First-principles data

Sn4Ge11Si (space group P3m1) / HSE06 hybrid DFT / density of states within about 0.4 eV of the Fermi level 0.064 states/eV per atom
Ir7Pt (space group Fm-3m), neutral Pt-on-Ir antisite (next to 10 Ir and 2 Pt), 32-atom cell / HSEsol / density of states within about 0.4 eV of the Fermi level 0.844 states/eV per atom
KNa₂O₃PS (space group Cm, no. 8), neutral Na-on-K antisite (Na_{K}), 32-atom cell / HSE12 / computed widest gap near the Fermi level 5.551 eV / computed gap between filled and empty levels 5.551 eV
Al₂In₂NP₃(11-20) surface (space group P3m1, no. 156), 3.8 Å film / r2SCAN meta-GGA / ionization potential 5.80 eV
YbLu3O4Cl4 (space group Pm) / r2SCAN-L (remark: doubtful: it includes the strain energy of another functional's geometry) / energy of mixing from YbOCl and LuOCl in the R-3m structure -0.112 meV/atom
intermetallic HfLi₂Au₂Hg (space group Cm, no. 8) / BEEF-vdW (remark: doubtful: the cell and its end members may not have kept one structure) / energy of mixing from HfAu4Hg and HfLi4Hg in the C2/m structure -242.9 meV/atom
titanium hafnium germanide (Ti₄HfGe₃) (space group I4/mcm, no. 140) / r2SCAN meta-GGA / energy of formation -0.66 eV per atom
intermetallic Ti₄Nb₄Rh (space group I4/mmm, no. 139) / DFT (PBEsol) / energy of formation -0.19 eV per atom
ZrTa2MoS8 (space group Pmm2) / r2SCAN meta-GGA / density of states within about 0.4 eV of the Fermi level 0.354 states/eV per atom / spin polarisation near the Fermi level 17.22 % / largest spin moment on one atom 0.339 μB
titanium selenide (Ti₃Se₄) (space group P6₃/m, no. 176), Br at the Se position (Br_{Se}) (4-fold site), 1 in 16 / HSE12 / density of states within about 0.4 eV of the Fermi level 0.299 states/eV per atom
intermetallic PtNi₃Cu₂Al₄(11-20) surface (space group P3m1, no. 156), 6.0 Å film / DFT (PBEsol) / density of states within about 0.2 eV of the Fermi level 0.542 states/eV per atom
Cu2SnS3 (space group Fdd2), (010) surface, 5.7 Å film / HSE06 hybrid DFT / computed band gap 0.80 eV
intermetallic Ca₃LaZn₈ (space group P3, no. 143) / TM / density of states within about 0.4 eV of the Fermi level 0.503 states/eV per atom
ZrSSe (space group P2/m), sheet, 2 layers / r2SCAN+D3(BJ) / hole mass (harmonic mean over directions) 0.218 m_e
intermetallic TiRhPtCu (space group P-1, no. 2) / DFT (PBEsol) / density of states within about 0.4 eV of the Fermi level 0.350 states/eV per atom / shear modulus (Hill average) 107.4 GPa / Young's modulus (Hill average) 279.0 GPa / Poisson's ratio (Hill average) 0.299 / longitudinal speed of sound in a polycrystal 5.473 km/s / transverse speed of sound in a polycrystal 2.929 km/s
CaAl2O4 (space group P21/m), Pt substituting for Al (site 2 of 2), 25% Pt / r2SCAN meta-GGA / computed widest gap near the Fermi level 0.963 eV / computed gap between filled and empty levels 0.000 eV